Computed values

| formula | case | functional | remark | result |
|---|---|---|---|---|
| polar o-phase (Pca21) Hf₀.₅Zr₀.₅O₂ (100) film with 6 layers of metal ions and vacuum on both sides | polar along c, Hf and Zr ordered in alternate layers, after adsorption of 1 HF on each face of the 26 Å² cell | r²SCAN on r²SCAN+rVV10 geometries | not checked against measurements | E_surf (mean of both faces, relative to the crystal and free HF at 0 K) 0.09 J m⁻²; total energy referenced to the bulk monoclinic (P21/c) crystal and isolated HF molecules at T = 0 K 77.9 meV per cation; total energy of the corresponding bulk phase relative to the bulk m-phase (P21/c) 54.6 meV per cation; adsorption energy per HF relative to the bare film (negative if favorable) -2.410 eV |
| polar o-phase (Pca21) ZrO₂ (001) film with 4 layers of metal ions and vacuum on both sides | P ∥ c, F⁻(ads) on the P+ face and substitutional F_O on the P− face, 1 of each per 27 Å² cell | one-shot HSE06 on r²SCAN+rVV10 orbitals and geometries | not checked against measurements | E_surf (mean of both faces, relative to the crystal and free HF and H2O at 0 K) 0.93 J m⁻²; ΔE vs. bulk m-phase (P21/c) and free HF and H₂O at 0 K 448.9 meV per cation; total energy of the corresponding bulk phase relative to the bulk m-phase (P21/c) 62.4 meV per cation |
| free-standing (111) slab of monoclinic (P21/c) HfO₂ with 3 cation layers | pristine surface | PBEsol on r²SCAN+rVV10 geometries | not checked against measurements | E_surf (mean of both faces) 1.38 J m⁻²; total energy relative to the bulk m-phase (P21/c) 699.3 meV per cation; absolute value of the vacuum-level discontinuity across the film 0.00 eV |
| a free-standing (100) film of 6 cation layers cut from brookite (Pbca) TiO2 | indexed on a 9.2 × 5.4 × 5.1 Å cell, at -2% biaxial strain, bare | HSE06 on r²SCAN+rVV10 geometries | not checked against measurements | E_surf (mean of both faces, relative to the equally strained crystal) 1.15 J m⁻²; absolute value of the vacuum-level discontinuity across the film 0.00 eV |
| 7-cation-layer free-standing (110) slab of NaCl-type GaN (Fm-3m) | pristine surface | PBEsol on r²SCAN+rVV10 geometries | not checked against measurements; unsure, as the film's gap is nearly or fully closed in r2SCAN+rVV10; it may have no barrier to the lower form; only metastable | E_surf (mean of both faces) 1.96 J m⁻²; energy above the bulk wurtzite phase (P63mc) 1312.2 meV per cation; absolute value of the vacuum-level discontinuity across the film 0.01 eV |